First-principles data

With rev-vdW-DF2, we obtain for Al-terminated Al₃Ti(110) with C at the transition state for inward diffusion (C coverage 1.4 atoms/nm², between the most stable surface site and the most stable subsurface site up to 2.15 Å deep) a largest displacement of a host atom of 0.67 Å and a strain energy of the host lattice of 0.94 eV.